Computed values

LiLaIn₂Cl₆ [C2/m] by r2SCAN+rVV10 → b-axis hole mass mh,b 1.3 m0, hole effective mass at 12° from the a axis 2.2 m0, m* of holes at 12° from the normal to (001) 3.3 m0
Sr₂CaIrO₆ [P2₁/c] by DFT (r2SCAN) → b-axis hole mass mh,b 2.2 m0, hole effective mass at 2° from the a axis 2.7 m0, m* of holes at 2° from the normal to (001) 39 m0
Cu₂WO₅ [C2/m] by DFT (r2SCAN) → b-axis hole mass mh,b 3.2 m0, hole effective mass at 4° from the a axis 6.7 m0, m* of holes at 4° from the normal to (001) 12 m0
Na₂Ru(NO)(NO₂)₄(OH)·2H₂O [C2/m] by DFT (r2SCAN) → b-axis hole mass mh,b 1.3 m0, m*h,∥c 2.6 m0
BaSiO₃ [C2/c] by DFT (r2SCAN) → hole eff. mass (11° from c) 7.2 m0, b-axis hole mass mh,b 21 m0, hole effective mass mh* at 11° from the (100) normal 36 m0
RbTiBr₃ [P1̄] by r2SCAN+U+rVV10 → a-axis hole effective mass 2.7 m0, hole eff. mass (7° from c) 13 m0
LaGdCu₂O₂Se₂ [P4mm] by DFT (r2SCAN) → basal-plane hole effective mass 0.64 m0, m*h,∥c 3.1 m0
AcCoTcO₆ [P312] by r2SCAN+U → basal-plane hole effective mass 9.3 m0, m*h,∥c 13 m0